Measurements on GaAs (F-43m) find an ionisation energy of 5.5 eV (photoemission threshold). At the HSE06@PBE level, a (11-20)-oriented surface of 2H-GaAs (film 8.0 angstroms in thickness) shows an ionization potential of 5.53 eV.

At the vdW-DF-cx level, a neutral As-on-P antisite in Al2AsP in P-4m2 (32-atom cell, from the pure elements) (remark: doubtful: it includes the strain energy of another functional's geometry) shows a formation energy of 0.22 eV.

According to SevenNet-l3i5 (machine-learned potential), a (10-10)-oriented surface of Zn2CuIrLu4 in R-3m (film 5.5 angstroms in thickness) has a surface energy of 0.90 J/m2.

According to PET-MAD-S 1.6 (machine-learned potential), a neutral As vacancy (V(As)) (next to 1 Al and 3 Ga) in CuPt-ordered AlGaAs2 in R3m (28-atom host supercell, chemical potentials taken from the elemental phases) has a formation energy of 3.92 eV.

According to DFT (LDA), AlMo2Li3O6 in C2/m has a lattice constant a of 10.13 Å, a lattice constant b of 2.772 Å, a lattice constant c of 8.185 Å, a density of 5.450 g/cm³, a mean distance to the nearest neighbour of 1.959 Å and a β of the conventional cell of 117.1 °.

At the DFT-PBEsol level, a (010)-oriented surface of YGdGe2 in Amm2 (film 4.3 angstroms in thickness) shows a mean distance to the nearest neighbour of 2.726 Å, a distance between the film's outermost nuclei of 3.703 Å and a shortest distance between two atoms of 2.558 Å.

At the DFT-r2SCAN level, a (10-10)-oriented surface of Pd6GeSi2 in P-62m (film 22.7 angstroms in thickness) shows a mean distance to the nearest neighbour of 2.435 Å, a distance between the film's outermost nuclei of 21.09 Å and a shortest distance between two atoms of 2.343 Å.

According to DFT (LDA), a (0001)-oriented surface of Bi3Pt2Sb in R-3 (film 11.9 angstroms in thickness) (remark: doubtful: it includes the strain energy of another functional's geometry) has a surface energy of 1.25 J/m2.

According to DFT-PBEsol, WSiC2 in P63mc has a density of states within about 0.4 eV of the Fermi level of 0.400 states/eV per atom.

According to HSE06@PBE, a 2D form of GaInSe2 in Cm (1-layer-thick film) has an electron affinity of 3.87 eV.

At the PW91 level, a (11-20)-oriented surface of WC-type NbN (film 7.4 angstroms in thickness) shows a density of states within about 0.2 eV of the Fermi level of 0.569 states/eV per atom.

At the DFT-r2SCAN level, a neutral C vacancy (V(C)) (site 3 of 4) in Nb2TaC3 in P2/m (24-atom host supercell, chemical potentials taken from the elemental phases) shows a formation energy of 0.68 eV.